DFT results

crystal; symmetry; theory; result; experimental value
MgCd2Hg2S5; R3m; PET-OMat-S+D3(BJ) (machine-learned potential); "second-order elastic constant C44 13.65 GPa; isotropic Poisson ratio (VRH) 0.373; longitudinal sound speed in the polycrystalline material 3.792 km s⁻¹; transverse sound velocity v_t of the polycrystalline aggregate 1.707 km s⁻¹; Debye characteristic temperature from elastic data 196.3 K"; -
Mg5ZnSe5Te; P3; PET-OMat-S (machine-learned potential); "second-order elastic constant C44 14.97 GPa; isotropic Poisson ratio (VRH) 0.331; longitudinal sound speed in the polycrystalline material 4.324 km s⁻¹; transverse sound velocity v_t of the polycrystalline aggregate 2.172 km s⁻¹; Debye characteristic temperature from elastic data 240.2 K"; -
Rh3PtCu3; R3m; SevenNet-l3i5 (machine-learned potential); "second-order elastic constant C44 56.52 GPa; isotropic Poisson ratio (VRH) 0.354; longitudinal sound speed in the polycrystalline material 5.028 km s⁻¹; transverse sound velocity v_t of the polycrystalline aggregate 2.388 km s⁻¹; Debye characteristic temperature from elastic data 334.3 K"; -
Hg2Zn2SeTe3; P-4m2; MACE-MPA-0 (machine-learned potential); "second-order elastic constant C44 23.34 GPa; isotropic Poisson ratio (VRH) 0.324; longitudinal sound speed in the polycrystalline material 3.118 km s⁻¹; transverse sound velocity v_t of the polycrystalline aggregate 1.591 km s⁻¹; Debye characteristic temperature from elastic data 167.9 K"; -
SrAl2S4; I422; PET-MAD-S 1.6 (machine-learned potential); "second-order elastic constant C44 26.50 GPa; isotropic Poisson ratio (VRH) 0.237; longitudinal sound speed in the polycrystalline material 5.256 km s⁻¹; transverse sound velocity v_t of the polycrystalline aggregate 3.084 km s⁻¹; Debye characteristic temperature from elastic data 354.8 K"; -
V5MoSi2; P-4m2; PET-OMat-S (machine-learned potential); "second-order elastic constant C44 97.35 GPa; isotropic Poisson ratio (VRH) 0.284; longitudinal sound speed in the polycrystalline material 6.941 km s⁻¹; transverse sound velocity v_t of the polycrystalline aggregate 3.812 km s⁻¹; Debye characteristic temperature from elastic data 534.0 K"; -
hcp Ni; P6_3/mmc; SevenNet-0 (machine-learned potential); "second-order elastic constant C44 70.11 GPa; isotropic Poisson ratio (VRH) 0.325; longitudinal sound speed in the polycrystalline material 6.044 km s⁻¹; transverse sound velocity v_t of the polycrystalline aggregate 3.078 km s⁻¹; Debye characteristic temperature from elastic data 464.6 K"; "Ni (Fm-3m): longitudinal speed of sound = 5.6 km/s (approximate), transverse speed of sound = 3 km/s (isotropic), Debye temperature = 441 K (calorimetric, from heat capacity at moderate temperatures); Ni (fcc, Fm-3m): Poisson's ratio = 0.31 (298 K)"
PtPd6Au; P4/mmm; PET-OMat-S (machine-learned potential); "second-order elastic constant C44 61.73 GPa; isotropic Poisson ratio (VRH) 0.401"; -
CaAu2Al; P6_3/mmc; PET-OMAD-S (machine-learned potential); "second-order elastic constant C44 36.41 GPa; isotropic Poisson ratio (VRH) 0.303; longitudinal sound speed in the polycrystalline material 3.463 km s⁻¹; transverse sound velocity v_t of the polycrystalline aggregate 1.840 km s⁻¹; Debye characteristic temperature from elastic data 225.3 K"; -
GePb11; P31m; PET-OMAD-S (machine-learned potential); "second-order elastic constant C44 8.21 GPa; isotropic Poisson ratio (VRH) 0.352; longitudinal sound speed in the polycrystalline material 2.305 km s⁻¹; transverse sound velocity v_t of the polycrystalline aggregate 1.101 km s⁻¹; Debye characteristic temperature from elastic data 108.1 K"; -
Ni7Al2; P-3m1; EAM (force field); "second-order elastic constant C44 29.91 GPa; isotropic Poisson ratio (VRH) 0.382; longitudinal sound speed in the polycrystalline material 4.703 km s⁻¹; transverse sound velocity v_t of the polycrystalline aggregate 2.059 km s⁻¹; Debye characteristic temperature from elastic data 300.7 K"; -
LiGaC4N4; P-43m; WC; "second-order elastic constant C44 4.73 GPa; isotropic Poisson ratio (VRH) 0.445; longitudinal sound speed in the polycrystalline material 4.588 km s⁻¹; transverse sound velocity v_t of the polycrystalline aggregate 1.449 km s⁻¹; Debye characteristic temperature from elastic data 177.8 K"; -